r2SCAN50 gives AlGa4N3O3 [Pmm2] an Al$_{5}$N$_{3}$O$_{3}$–Ga$_{5}$N$_{3}$O$_{3}$ mixing energy (Pmm2 endmembers as reference) of 40.99 meV per atom.
LDA predicts that Al$_{2}$Ga$_{3}$N$_{3}$O$_{3}$ [Pmm2, No. 25] has an Al$_{5}$N$_{3}$O$_{3}$–Ga$_{5}$N$_{3}$O$_{3}$ mixing energy (Pmm2 endmembers as reference) of 26.95 meV per atom.
vdW-DF-cx predicts that Al$_{4}$GaN$_{3}$O$_{3}$ [Pmm2, No. 25] has an Al$_{5}$N$_{3}$O$_{3}$–Ga$_{5}$N$_{3}$O$_{3}$ mixing energy (Pmm2 endmembers as reference) of -36.75 meV per atom.